When Zr6Au3C4 in R-3m, #166 is calculated with r2SCAN, the modulus of rigidity is 93 GPa and the Young's modulus of elasticity is 235 GPa. When CaYGaGeO6 in Pc is calculated with r2SCAN+rVV10, the modulus of rigidity is 103 GPa and the Young's modulus of elasticity is 264 GPa. When Fe7Co11 in P4/mmm is calculated with r2SCAN, the modulus of rigidity is 121 GPa and the Young's modulus of elasticity is 303 GPa. When Nb3C2O2 in R-3m, #166 is calculated with r2SCAN, the modulus of rigidity is 82 GPa and the Young's modulus of elasticity is 197 GPa. When ZnAlSe2 in P-3m1, #164 is calculated with r2SCAN+rVV10, the modulus of rigidity is 20 GPa and the Young's modulus of elasticity is 51 GPa. We ran r2SCAN+rVV10 on GeOsS in P21/c, #14 and found that its modulus of rigidity is 126 GPa and its Young's modulus of elasticity is 304 GPa. We ran r2SCAN on Zr2Cu2As3 in P63/mmc, #194 and found that its modulus of rigidity is 47 GPa and its Young's modulus of elasticity is 125 GPa. When Cu9Mg2GaSn4Te16 in P2, #3 is calculated with r2SCAN+rVV10, the modulus of rigidity is 20 GPa and the Young's modulus of elasticity is 54 GPa. We ran r2SCAN+U on SrW2O6 in C2/m and found that its modulus of rigidity is 40 GPa and its Young's modulus of elasticity is 105 GPa. We ran r2SCAN+rVV10 on LaSi in Cmcm and found that its modulus of rigidity is 46 GPa and its Young's modulus of elasticity is 114 GPa. When Cu2MgSiSe4 in I-42m, #121 is calculated with r2SCAN+rVV10, the modulus of rigidity is 26 GPa and the Young's modulus of elasticity is 69 GPa. When wolframite-type MgMoO4 is calculated with r2SCAN+rVV10, the modulus of rigidity is 38 GPa and the Young's modulus of elasticity is 104 GPa.